DFT results

We ran r2SCAN+rVV10 on Gd-substituted polar orthorhombic Hf₀.₅Zr₀.₅O₂ with Gd on 12.5% of cation sites and 3.12% of the O sites vacant to compensate it (film orientation (111), biaxial strain -2%, alloy model: one Hf₁₄Zr₁₄Gd₄O₆₂ SQS, domain state: single, tensor axes: 1 = long axis, 3 = P direction from the fluorite reference) (remark: not checked against measurements) and found that its stiffness tensor element c11 is 376 GPa, its stiffness tensor element c22 is 391 GPa, its stiffness tensor element c33 is 392 GPa, its stiffness tensor element c23 is 143 GPa, its stiffness tensor element c13 is 139 GPa and its stiffness tensor element c12 is 164 GPa.
When polar orthorhombic (Pca21) ZrO2 with Ce on 9.38% of the cation sites (stress-free, one quasi-random Zr29Ce3O64 cell, single domain, axis 1 the long one and 3 along the polarization as counted from fluorite) is calculated with r²SCAN (remark: not checked against measurements), the stiffness tensor element c11 is 333 GPa, the stiffness tensor element c22 is 378 GPa, the stiffness tensor element c33 is 373 GPa, the stiffness tensor element c23 is 130 GPa, the stiffness tensor element c13 is 105 GPa and the stiffness tensor element c12 is 132 GPa.
When polar orthorhombic (Pca21) HfO₂ (stress-free, single domain, axis 1 the long one and 3 along the polarization as counted from fluorite) is calculated with r²SCAN (remark: not checked against measurements), the stiffness tensor element c11 is 391 GPa, the stiffness tensor element c22 is 418 GPa, the stiffness tensor element c33 is 411 GPa, the stiffness tensor element c23 is 134 GPa, the stiffness tensor element c13 is 112 GPa and the stiffness tensor element c12 is 149 GPa.
When wurtzite-type Zn₀.₆₇Mg₀.₃₃O substituted with lithium on 4.17% of the cation sites and compensating oxygen vacancies on 2.08% of the oxygen sites (0 GPa, Zn₃₀Mg₁₆Li₂O₄₇ quasirandom supercell, single configuration, one polar domain) is calculated with LDA (remark: not checked against measurements), the stiffness tensor element c11 is 197 GPa, the stiffness tensor element c12 is 118 GPa, the stiffness tensor element c13 is 105 GPa, the stiffness tensor element c33 is 183 GPa and the stiffness tensor element c44 is 40 GPa.
We ran LDA on wurtzite GaN with Ca on 25% of the cation sites and Ti on 25% of the cation sites (stress-free, one quasi-random Ga24Ca12Ti12N48 cell, single domain) (remark: not checked against measurements) and found that its stiffness tensor element c11 is 232 GPa, its stiffness tensor element c12 is 130 GPa, its stiffness tensor element c13 is 117 GPa, its stiffness tensor element c33 is 189 GPa and its stiffness tensor element c44 is 63 GPa.
We ran HSE on Ti-doped polar orthorhombic ZrO₂ (Pca2₁) with Ti on 6.25% of cation sites (at zero stress, single quasirandom Zr₃₀Ti₂O₆₄ supercell without domain walls, tensor axes: 1 long axis, 3 along P (P = 0 in fluorite)) (remark: not checked against measurements) and found that its stiffness tensor element c11 is 284 GPa, its stiffness tensor element c22 is 384 GPa, its stiffness tensor element c33 is 383 GPa, its stiffness tensor element c23 is 119 GPa, its stiffness tensor element c13 is 71 GPa and its stiffness tensor element c12 is 101 GPa.
We ran r²SCAN on wurtzite AlN with Ga on 8.33% of the cation sites and Lu on 8.33% of the cation sites (stress-free, one quasi-random Al40Ga4Lu4N48 cell, single domain) (remark: not checked against measurements) and found that its stiffness tensor element c11 is 362 GPa, its stiffness tensor element c12 is 137 GPa, its stiffness tensor element c13 is 112 GPa, its stiffness tensor element c33 is 339 GPa and its stiffness tensor element c44 is 107 GPa.
When Sc-substituted polar orthorhombic Hf₀.₅Zr₀.₅O₂ with Sc on 6.25% of cation sites and 1.56% of the O sites vacant to compensate it (film orientation (001), biaxial strain +1%, alloy model: one Hf₁₅Zr₁₅Sc₂O₆₃ SQS, domain state: single, tensor axes: 1 = long axis, 3 = P direction from the fluorite reference) is calculated with r2SCAN+rVV10 (remark: not checked against measurements), the stiffness tensor element c11 is 334 GPa, the stiffness tensor element c22 is 382 GPa, the stiffness tensor element c33 is 374 GPa, the stiffness tensor element c23 is 120 GPa, the stiffness tensor element c13 is 99 GPa and the stiffness tensor element c12 is 121 GPa.
When wurtzite AlN alloyed with Sr and Ti at 25% and 25% of the cation sites, respectively (0 GPa, Al₂₄Sr₁₂Ti₁₂N₄₈ quasirandom supercell, single configuration, one polar domain) is calculated with r2SCAN+rVV10 (remark: not checked against measurements), the stiffness tensor element c11 is 223 GPa, the stiffness tensor element c12 is 122 GPa, the stiffness tensor element c13 is 99 GPa, the stiffness tensor element c33 is 196 GPa and the stiffness tensor element c44 is 69 GPa.
When Sb-substituted polar orthorhombic ZrO₂ with Sb on 6.25% of cation sites and 1.56% of the O sites vacant to compensate it (at zero stress, single quasirandom Zr₃₀Sb₂O₆₃ supercell without domain walls, tensor axes: 1 long axis, 3 along P (P = 0 in fluorite)) is calculated with GGA-PBEsol (remark: not checked against measurements), the stiffness tensor element c11 is 336 GPa, the stiffness tensor element c22 is 340 GPa, the stiffness tensor element c33 is 336 GPa, the stiffness tensor element c23 is 115 GPa, the stiffness tensor element c13 is 105 GPa and the stiffness tensor element c12 is 135 GPa.
We ran HSE on wurtzite ZnO alloyed with Li and Ga at 25% and 25% of the cation sites, respectively (0 GPa, Zn₂₄Li₁₂Ga₁₂O₄₈ quasirandom supercell, single configuration, one polar domain) (remark: not checked against measurements) and found that its stiffness tensor element c11 is 168 GPa, its stiffness tensor element c12 is 79 GPa, its stiffness tensor element c13 is 70 GPa, its stiffness tensor element c33 is 173 GPa and its stiffness tensor element c44 is 43 GPa.
We ran LDA on wurtzite AlN with In on 12.5% of the cation sites and Gd on 12.5% of the cation sites (stress-free, one quasi-random Al36In6Gd6N48 cell, single domain) (remark: not checked against measurements) and found that its stiffness tensor element c11 is 303 GPa, its stiffness tensor element c12 is 134 GPa, its stiffness tensor element c13 is 118 GPa, its stiffness tensor element c33 is 290 GPa and its stiffness tensor element c44 is 84 GPa.
We ran GGA-PBEsol on wurtzite Al₀.₇₅Sc₀.₂₅N alloyed with Zn and Zr at 8.33% and 8.33% of the cation sites, respectively (0 GPa, Al₂₈Sc₁₂Zr₄Zn₄N₄₈ quasirandom supercell, single configuration, one polar domain) (remark: not checked against measurements) and found that its stiffness tensor element c11 is 281 GPa, its stiffness tensor element c12 is 145 GPa, its stiffness tensor element c13 is 131 GPa, its stiffness tensor element c33 is 181 GPa and its stiffness tensor element c44 is 88 GPa.
When wurtzite AlN alloyed with Zn and Ti at 16.7% and 16.7% of the cation sites, respectively ((0001) layer biaxially strained by -3%, one quasi-random Al₃₂Zn₈Ti₈N₄₈ structure, one polar domain) is calculated with LDA (remark: not checked against measurements), the stiffness tensor element c11 is 370 GPa, the stiffness tensor element c12 is 180 GPa, the stiffness tensor element c13 is 139 GPa, the stiffness tensor element c33 is 377 GPa and the stiffness tensor element c44 is 77 GPa.
We ran LDA on polar orthorhombic (Pca21) Hf₀.₅Zr₀.₅O₂ (film orientation (111), biaxial strain -2%, alloy model: one Hf₁₆Zr₁₆O₆₄ SQS, domain state: single, tensor axes: 1 = long axis, 3 = P direction from the fluorite reference) (remark: not checked against measurements) and found that its stiffness tensor element c11 is 460 GPa, its stiffness tensor element c22 is 421 GPa, its stiffness tensor element c33 is 384 GPa, its stiffness tensor element c23 is 146 GPa, its stiffness tensor element c13 is 154 GPa and its stiffness tensor element c12 is 200 GPa.
When wurtzite Al₀.₆₇Sc₀.₃₃N doped with 16.7% La on the cation sites (0 GPa, Al₂₄Sc₁₆La₈N₄₈ quasirandom supercell, single configuration, one polar domain) is calculated with LDA (remark: not checked against measurements), the stiffness tensor element c11 is 204 GPa, the stiffness tensor element c12 is 130 GPa, the stiffness tensor element c13 is 118 GPa, the stiffness tensor element c33 is 186 GPa and the stiffness tensor element c44 is 70 GPa.
We ran GGA-PBEsol on Ta-doped polar orthorhombic (Pca2_1) HfO₂ with Ta on 12.5% of the cation sites and compensating vacancies on 3.12% of the cation sites (at zero stress, single quasirandom Hf₂₇Ta₄O₆₄ supercell without domain walls, tensor axes: 1 long axis, 3 along P (P = 0 in fluorite)) (remark: not checked against measurements) and found that its stiffness tensor element c11 is 364 GPa, its stiffness tensor element c22 is 363 GPa, its stiffness tensor element c33 is 358 GPa, its stiffness tensor element c23 is 115 GPa, its stiffness tensor element c13 is 106 GPa and its stiffness tensor element c12 is 136 GPa.
We ran LDA on wurtzite Al₀.₆₇Sc₀.₃₃N:Si with 12.5% cation-site substitution and 4.17% of cation sites vacant for charge compensation (0 GPa, Al₂₄Sc₁₆Si₆N₄₈ quasirandom supercell, single configuration, one polar domain) (remark: not checked against measurements) and found that its stiffness tensor element c11 is 283 GPa, its stiffness tensor element c12 is 142 GPa, its stiffness tensor element c13 is 123 GPa, its stiffness tensor element c33 is 205 GPa and its stiffness tensor element c44 is 91 GPa.
When wurtzite Al₀.₇₅Sc₀.₂₅N doped with 16.7% Y on the cation sites ((0001) layer biaxially strained by -1%, one quasi-random Al₂₈Sc₁₂Y₈N₄₈ structure, one polar domain) is calculated with LDA (remark: not checked against measurements), the stiffness tensor element c11 is 266 GPa, the stiffness tensor element c12 is 155 GPa, the stiffness tensor element c13 is 137 GPa, the stiffness tensor element c33 is 194 GPa and the stiffness tensor element c44 is 82 GPa.
When wurtzite Al₀.₇₅Sc₀.₂₅N:Hf with 18.8% cation-site substitution and 6.25% of cation sites vacant for charge compensation (0 GPa, Al₂₄Sc₁₂Hf₉N₄₈ quasirandom supercell, single configuration, one polar domain) is calculated with HSE (remark: not checked against measurements), the stiffness tensor element c11 is 277 GPa, the stiffness tensor element c12 is 167 GPa, the stiffness tensor element c13 is 135 GPa, the stiffness tensor element c33 is 156 GPa and the stiffness tensor element c44 is 123 GPa.
When wurtzite Al₀.₆₇Sc₀.₃₃N alloyed with Mg and Ti at 2.08% and 2.08% of the cation sites, respectively (0 GPa, Al₃₀Sc₁₆TiMgN₄₈ quasirandom supercell, single configuration, one polar domain) is calculated with LDA (remark: not checked against measurements), the stiffness tensor element c11 is 305 GPa, the stiffness tensor element c12 is 160 GPa, the stiffness tensor element c13 is 141 GPa, the stiffness tensor element c33 is 174 GPa and the stiffness tensor element c44 is 102 GPa.
When Si-doped polar orthorhombic Hf₀.₅Zr₀.₅O₂ (Pca2₁) with Si on 3.12% of cation sites (at zero stress, single quasirandom Zr₁₆Hf₁₅SiO₆₄ supercell without domain walls, tensor axes: 1 long axis, 3 along P (P = 0 in fluorite)) is calculated with GGA-PBEsol (remark: not checked against measurements), the stiffness tensor element c11 is 374 GPa, the stiffness tensor element c22 is 374 GPa, the stiffness tensor element c33 is 361 GPa, the stiffness tensor element c23 is 129 GPa, the stiffness tensor element c13 is 115 GPa and the stiffness tensor element c12 is 148 GPa.
When Lu-substituted polar orthorhombic Hf₀.₅Zr₀.₅O₂ with Lu on 6.25% of cation sites and 1.56% of the O sites vacant to compensate it (film orientation (001), biaxial strain 0%, alloy model: one Hf₁₅Zr₁₅Lu₂O₆₃ SQS, domain state: single, tensor axes: 1 = long axis, 3 = P direction from the fluorite reference) is calculated with GGA-PBEsol (remark: not checked against measurements), the stiffness tensor element c11 is 364 GPa, the stiffness tensor element c22 is 374 GPa, the stiffness tensor element c33 is 371 GPa, the stiffness tensor element c23 is 127 GPa, the stiffness tensor element c13 is 117 GPa and the stiffness tensor element c12 is 148 GPa.
We ran GGA-PBEsol on HfO₂:Ce in the polar orthorhombic phase at 12.5% cation substitution, the dopants filling adjacent (010) cation planes in turn (cell and ions relaxed to zero stress, Hf₂₈Ce₄O₆₄ cell, single-domain state, 1 along the long axis, 3 along P measured from the fluorite phase) (remark: not checked against measurements) and found that its stiffness tensor element c11 is 361 GPa, its stiffness tensor element c22 is 384 GPa, its stiffness tensor element c33 is 376 GPa, its stiffness tensor element c23 is 136 GPa, its stiffness tensor element c13 is 123 GPa and its stiffness tensor element c12 is 147 GPa.